DFT results

Calculations on the reaction MoCl5 → MoCl5* (between the inhibitors) at a full inhibitor layer of ethanol (bound by EtOH → C2H5O* + ½ H2; 5.7 per nm²) on clean Ru(0001) surface (A = 1.57 nm², P = 10 Pa) with transition-state theory on optB88-vdW//r2SCAN+rVV10 (remark: not checked against measurements; from a constrained structure, not a true saddle; the inhibitors move aside, over an unknown barrier; the top may be a constrained point on the way into the layer; with estimated vibrations) yield a common logarithm of the rate coefficient for the reverse process (per second) at 400 °C of 5.7 and a log10 of the fraction of impinging molecules that react at 400 °C of -2.1.
With transition-state theory on r2SCAN+rVV10, we obtain for the reaction [C4H9O3P]H* + Hf(NEtMe)4 → [C4H9O3P]Hf(NEtMe)3* + HNEtMe (Hf(NEtMe)4 = tetrakis(ethylmethylamido)hafnium) at a full inhibitor layer of butylphosphonic acid (bound by BuPO3H2 → PC4H10O3* + ½ H2; 5.4 per nm²), less one molecule per cell, on clean Cu(111) surface (A = 1.48 nm², P = 10 Pa) (remark: not checked against measurements; a chelated product may be lower; a product has no bond to the surface, and might desorb; an unconfirmed saddle; the reference layer relaxed to a lower form; with estimated vibrations) a common logarithm of the rate coefficient for the reverse process (per second) at 250 °C of 2.6.
With transition-state theory on rev-vdW-DF2//r2SCAN+rVV10, we obtain for the reaction [C5H14NSi]* + HfCp2Me2 → Me* + [C5H14NSi]Hf(C5H5)2Me* (HfCp2Me2 = bis(cyclopentadienyl)dimethylhafnium) at a full inhibitor layer of (dimethylamino)trimethylsilane (bound by SiMe3(NMe2) → SiC5H14N* + ½ H2; 2.0 per nm²) on clean W(110) surface (A = 1.48 nm², P = 10 Pa) (remark: not checked against measurements; from a constrained structure, not a true saddle; other bonds change too; with estimated vibrations) a common logarithm of the rate coefficient for the reverse process (per second) at 250 °C of -0.6.
Calculations on the reaction MoCl5 → MoCl5* (between the inhibitors) at a full inhibitor layer of benzotriazole (bound by benzotriazole → C6H4N3* + ½ H2; 5.0 per nm²), less one molecule per cell, on clean (100) surface of TiN (A = 1.78 nm², P = 10 Pa) with transition-state theory on rev-vdW-DF2//r2SCAN+rVV10 (remark: not checked against measurements; from a constrained structure, not a true saddle; the top may be a constrained point on the way into the layer; with estimated vibrations) yield a common logarithm of the rate coefficient for the reverse process (per second) at 400 °C of 2.1.
Calculations on the reaction O-H* + Hf(OtBu)4 → O-Hf(OtBu)3* + tBuOH (Hf(OtBu)4 = tetrakis(tert-butoxo)hafnium) on amorphous HfO2 with 6.7 OH per nm² (2.39 nm² cell, gas at 10 Pa) with transition-state theory on HSE06-D3(BJ)//r2SCAN+rVV10 (remark: r2SCAN+rVV10 missed its lab check on sticking probabilities; includes a surface proton's move; one patch of a glass that a learned potential made) yield a common logarithm of the rate coefficient for the reverse process (per second) at 250 °C of 11.1.
Calculations on the reaction Mo(C6H6)* + H2 → Mo(H2)* + C6H6 (with the co-reactant's H-H bond parted) on amorphous Al2O3 surface with 7.2 OH groups per nm² after chemisorption of Mo(C6H6)2 as Mo(C6H6)* with elimination of C6H6 (A = 1.11 nm², P = 10 Pa) with transition-state theory on HSE06-D3(BJ)//r2SCAN+rVV10 (remark: not checked against measurements; a higher saddle may lie on the way; a lower path may exist; a spin crossing wasn't calculated; an upper limit; its electronic state is in doubt; one patch of a glass that a learned potential made; the adsorbed product is no minimum; the precursor's own reaction is doubtful; the products lie above the transition state; the slab has a lower form) yield a common logarithm of the rate coefficient for the reverse process (per second) at 250 °C of 8.2.
Calculations on the reaction C4H10O3P* → C4H10O2P* + O* at a full inhibitor layer of butylphosphonic acid (bound by BuPO3H2 → PC4H10O3* + H*; 3.8 per nm²) on clean C54-TiSi2(001) surface (supercell area of 1.57 nm²) with transition-state theory on optB88-vdW//r2SCAN+rVV10 (remark: r2SCAN+rVV10 missed its lab check on layers' densities and losses; a higher saddle may lie on the way; the products may lie far above their lowest places; the slab has a lower form) yield a common logarithm of the rate coefficient for the reverse process (per second) at 250 °C of 0.9.
Calculations on the reaction O-H* + GaCl3 → O-GaCl2* + HCl on amorphous SiO2 with 4.1 OH/nm² (A = 1.45 nm², P = 10 Pa) with transition-state theory on rev-vdW-DF2//r2SCAN+rVV10 (remark: this method missed its lab check on sticking probabilities; one patch of a glass that a learned potential made; the reference surface relaxed to a lower form; the slab has a lower form) yield a common logarithm of the rate coefficient for the reverse process (per second) at 250 °C of 12.4 and a log10 of the fraction of impinging molecules that react at 250 °C of -1.5.
With transition-state theory on rev-vdW-DF2//r2SCAN+rVV10, we obtain for the reaction MoCl5 → MoCl4* + Cl* at a full inhibitor layer of acetic acid (bound by AcOH + OH* → C2H3O2* + H2O; 4.5 per nm²) on hydroxylated monoclinic ZrO2(-111), with 4.5 bridging OH per nm² (1.33 nm² cell, gas at 10 Pa) (remark: not checked against measurements; a higher saddle may lie on the way; a surface atom is drawn up, over an unknown barrier; an unconfirmed saddle; other bonds change too; with estimated vibrations) a common logarithm of the rate coefficient for the reverse process (per second) at 400 °C of -0.3.
With transition-state theory on HSE06-D3(BJ)//r2SCAN+rVV10, we obtain for the reaction O-H* + hexyne → O-(hexyne·H)* (hexyne = 3-hexyne) on a-MoO3 with 4.1 OH/nm² (Mo native oxide model) (A = 1.46 nm², P = 10 Pa) (remark: r2SCAN+rVV10 missed its lab check on sticking probabilities; a structure isn't fully relaxed; one patch of a glass that a learned potential made) a common logarithm of the rate coefficient for the reverse process (per second) at 250 °C of -4.5.
With transition-state theory on optB88-vdW//r2SCAN+rVV10, we obtain for the reaction HfCl4 → HfCl4 (which only trades Cl with the surface, and is left with no bond to it) on Si(100)-2×1:Cl, with a single Cl on every dimer atom (A = 1.18 nm², P = 10 Pa) (remark: r2SCAN+rVV10 missed its lab check on sticking probabilities; a product has no bond to the surface, and might desorb) a common logarithm of the rate coefficient for the reverse process (per second) at 250 °C of 3.7.
Calculations on the reaction Ru(PhEt)(Et-chd) → Ru(PhEt)* + Et-chd (Ru(PhEt)(Et-chd) = (1-ethyl-1,4-cyclohexadiene)(ethylbenzene)ruthenium) on amorphous Si3N4 with 4.3 NH2 and 4.3 NH per nm² (1.16 nm² cell, gas at 10 Pa) with transition-state theory on optB88-vdW//r2SCAN+rVV10 (remark: r2SCAN+rVV10 missed its lab check on sticking probabilities; a lower path may exist; an approximate top, which may be no true saddle; its edge-sharing tetrahedra may be unusually reactive; one patch of a glass that a learned potential made; the slab has a lower form) yield a common logarithm of the rate coefficient for the reverse process (per second) at 250 °C of 11.5 and a log10 of the fraction of impinging molecules that react at 250 °C of -14.5.
With transition-state theory on r2SCAN+rVV10, we obtain for the reaction [C4H9S]* + MoOF4 → F* + [C4H9S]MoOF3* at a full inhibitor layer of butanethiol (bound by BuSH → C4H9S* + ½ H2; 5.9 per nm²), less one molecule per cell, on clean Mo(110) surface (A = 1.54 nm², P = 10 Pa) (remark: not checked against measurements; a structure isn't fully relaxed; from a constrained structure, not a true saddle; the top may be a constrained point on the way into the layer; with estimated vibrations) a common logarithm of the rate coefficient for the reverse process (per second) at 400 °C of -0.6 and a log10 of the fraction of impinging molecules that react at 400 °C of 0.0.
Calculations on the reaction [C2H5O]* + HfCl4 → Cl* + [C2H5O]HfCl3 at a full inhibitor layer of ethanol (bound by EtOH + OH* → C2H5O* + H2O; 5.6 per nm²), less one molecule per cell, on Cu2O(100) with 5.6 bridging OH/nm² (model of native copper oxide) (A = 1.43 nm², P = 10 Pa) with transition-state theory on optB88-vdW//r2SCAN+rVV10 (remark: not checked against measurements; from a constrained structure, not a true saddle; in the adsorbed product the ligand only bridges to the surface; other bonds change too; with estimated vibrations) yield a common logarithm of the rate coefficient for the reverse process (per second) at 250 °C of 7.3.
With transition-state theory on optB88-vdW//r2SCAN+rVV10, we obtain for the reaction [C4H9S]* + HfCl4 → Cl* + [C4H9S]HfCl3 at a full inhibitor layer of butanethiol (bound by BuSH + OH* → C4H9S* + H2O; 5.2 per nm²) on amorphous InGaZnO4 with 6.9 OH/nm² (A = 1.16 nm², P = 10 Pa) (remark: not checked against measurements; from a constrained structure, not a true saddle; in the adsorbed product the ligand only bridges to the surface; one patch of a glass that a learned potential made; the slab has a lower form; with estimated vibrations) a common logarithm of the rate coefficient for the reverse process (per second) at 250 °C of 6.1.